SnSi3O8 (space group Cmmm) (+1.2% uniaxial strain along [100]) was studied in rigid-ion Morse (force field), where its V/N equals 9.2 Å3/atom.

Within PBE+D3(BJ)+SOC, MoReS2Se2 (space group P-6m2) is found to have a density of electronic states g(E) within roughly 0.2 eV on either side of the Fermi level of 0.406 states/eV per atom.